DFT results

crystal & symmetry & case & method & result \\
\hline
LaLuAl2O6 & R32 & - & DFT (LDA) & density 7.649 g/cm³; mean distance to the nearest neighbour 1.956 Å; lattice constant a 5.244 Å; lattice constant c 12.69 Å; mean distance from the Lu site to its 3 nearest neighbours 2.187 Å \\
CsCl-type RuTi & - & - & DFT-PBEsol & elastic constant C44 93.88 GPa; Poisson's ratio (Hill average) 0.286; longitudinal speed of sound in a polycrystal 6.680 km/s; transverse speed of sound in a polycrystal 3.657 km/s; elastic Debye temperature 502.3 K \\
ZrNb$_4$VN$_6$ & P3m1, #156 & at 4 GPa & DFT-PBEsol & lattice constant a 3.075 Å; lattice constant c 14.98 Å; density 8.088 g/cm³; mean distance to the nearest neighbour 2.155 Å; shortest distance from Nb to its first shell of neighbours 2.172 Å; longest distance from Nb to its first shell of neighbours 2.191 Å \\
HfTi$_2$TaSi$_4$ & Pmmm, #47 & - & DFT-PBE & volume 15.7 Å³/atom \\